DFT results

crystal	space group	system	functional	remark	lattice thermal conductivity at 300 K with defect scattering from force-constant changes only [W/m-K]
3C-SiC	F$\bar{4}$3m	Nb$_{\mathrm{Si}}$, charge +1, no free-carrier scattering, 1e20 defects/cm³	r2SCAN + T-matrix and Boltzmann transport	this method missed its lab check on dopants that give free carriers; the defect's scattering is probably a little low; may not be converged in the phonon mesh	316